Computed values

One impact of a neutral 25 eV He atom on bare W(100) surface (incident along the normal, on a line that passes 1.18 Å from W at the top and 1.79 Å from W at the top, slab at 0 K) was studied in r2SCAN molecular dynamics (remark: one trajectory, not a mean), where its maximum depth d_max of He below the topmost host atom (negative above it) equals 3.49 Å, its distance of closest approach between the projectile and any W atom equals 1.07 Å and its largest recoil energy imparted to any one tungsten atom of the target equals 2.18 eV.